compound, space group, system, method, remark, defect formation energy [eV]
La4In2O, I4/mmm, "neutral oxygen monovacancy (V_O), 35-atom cell, from the pure elements", PBEsol, -, 6.08
Sr3Nb2O7, I4/mmm, "neutral native niobium interstitial (Nb_i), 24-atom cell, from the pure elements", PBEsol, -, 8.99
La3InO3, C2/m, "neutral carbon interstitial (C_i), 28-atom cell, from the pure elements", SevenNet-0 (machine-learned potential), -, 1.44
BaZnO2, Cmcm, "neutral oxygen monovacancy (V_O) (site 2 of 2), 32-atom cell, from the pure elements", PBEsol+D3(BJ), doubtful: it includes the strain energy of another functional's geometry, 5.01
In3GaTeSe3, Pmn21, "neutral Ga-on-Se antisite (site 3 of 3), 32-atom cell, from the pure elements", r²SCAN+D3(BJ), -, 3.21
CdHgZn2Te4, Amm2, "neutral native tellurium interstitial (Te_i), 32-atom cell, from the pure elements", HSE06, doubtful: it includes the strain energy of another functional's geometry, 2.21
monoclinic V6C5, C2/m, "neutral nitrogen interstitial (N_i), 33-atom cell, V-rich", TM, doubtful: it includes the strain energy of another functional's geometry, -0.34
SnZr2MoS8, C2/m, "neutral Zr interstitial, 24-atom cell, from the pure elements", mBEEF, doubtful: it includes the strain energy of another functional's geometry, -3.10
VB2F8, C2/m, "neutral lithium interstitial (Li_i), 33-atom cell, from the pure elements", HSE06+D3(BJ), doubtful: it includes the strain energy of another functional's geometry, 0.22
YRu2GeP, I4mm, "neutral yttrium monovacancy (V_Y), 25-atom cell, from the pure elements", PBEsol, -, 4.43
PtNi4CuAl6, P4mm, "neutral aluminum monovacancy (V_Al) (next to 6 Al, 2 Cu and 6 Ni), 24-atom cell, from the pure elements", mBEEF, doubtful: it includes the strain energy of another functional's geometry, 2.73
GaNbO4, I41md, "neutral niobium-on-gallium antisite defect (Nb_Ga), 36-atom cell, from the pure elements", PBEsol, -, -1.63
BaSrSi, F-43m, "neutral strontium monovacancy (V_Sr), 24-atom cell, from the pure elements", N12, doubtful: it includes the strain energy of another functional's geometry, 1.73
Sr2Pt3AuGe4, P-4m2, "neutral platinum monovacancy (V_Pt) (4-fold site), 30-atom cell, from the pure elements", r2SCAN, -, 1.11
La3Pt4Ge4, Immm, "neutral Ge vacancy (5-fold site), 33-atom cell, from the pure elements", r2SCAN, -, 2.23
TiTaRu6, P4/mmm, "neutral tantalum-on-ruthenium antisite defect (Ta_Ru) (next to 8 Ru and 4 Ti), 32-atom cell, from the pure elements", r²SCAN+SOC, doubtful: it includes the strain energy of another functional's geometry, -0.87
CsCdVCl6, P312, "neutral native chlorine interstitial (Cl_i), 27-atom cell, from the pure elements", PET-OMat-S (machine-learned potential), -, -0.37
Pd2AgSe4, Fd-3m, "neutral silver-on-palladium antisite defect (Ag_Pd), 56-atom cell, from the pure elements", MS2, doubtful: it includes the strain energy of another functional's geometry, 1.10
SnGe2N4, Fd-3m, "neutral Sn vacancy, 28-atom cell, from the pure elements", MACE-MPA-0 (machine-learned potential), -, 5.47
SrFeO2Cl, C2/m, "neutral hydrogen interstitial (H_i), 30-atom cell, from the pure elements", r2SCAN, not the ground state, 0.16
CuCd6InO8, P-42m, "neutral oxygen monovacancy (V_O) (next to 3 Cd and 1 Cu), 32-atom cell, from the pure elements", r2SCAN, doubtful: it relaxed to a cell whose proportions differ from the given one's by over 8%, 2.36
MoSi2C3, P63mc, "neutral Cu interstitial, 48-atom cell, from the pure elements", r2SCAN, -, 3.38
Ga2SeS, R3m, "neutral sulfur monovacancy (V_S), 28-atom cell, from the pure elements", PET-OMat-S+D3(BJ) (machine-learned potential), -, 3.14
NiSi2, I4/mmm, "neutral silicon monovacancy (V_Si), under -0.75% of biaxial strain in the (001) plane, 24-atom cell, Ni-rich", PBEsol, -, 0.32
ScVF6, Fm-3m, "neutral vanadium-on-scandium antisite defect, 32-atom cell, from the pure elements", r2SCAN, "doubtful: the cells may be in different spin or electronic states, so their differences needn't come from the stated change", 3.90
marcasite FeS2, Pnnm, "neutral native iron interstitial (Fe_i), 24-atom cell, Fe-rich", PBEsol, -, 2.39
MnCu4In, P63mc, "neutral indium-on-copper antisite defect (In_Cu) (site 2 of 2), 36-atom cell, from the pure elements", HSE06, doubtful: it includes the strain energy of another functional's geometry, 0.75
Zr3Pd3Zn2Al, Amm2, "neutral zinc monovacancy (V_Zn), 27-atom cell, from the pure elements", HSE06, doubtful: it includes the strain energy of another functional's geometry, 2.05
MgCd2ZnSe4, Pm, "neutral hydrogen interstitial (H_i), 32-atom cell, from the pure elements", SevenNet-0 (machine-learned potential), -, 0.53
NaAuS, P63/mmc, "neutral sulfur monovacancy (V_S), 24-atom cell, from the pure elements", r²SCAN+D3(BJ), doubtful: it includes the strain energy of another functional's geometry, 1.96
Y2Au3AgGa4, P-4m2, "neutral gold monovacancy (V_Au) (5-fold site), 30-atom cell, from the pure elements", HSE06, doubtful: it includes the strain energy of another functional's geometry, 1.26
CaAlAsO, P63mc, "neutral oxygen monovacancy (V_O), 32-atom cell, from the pure elements", SevenNet-l3i5 (machine-learned potential), -, 5.33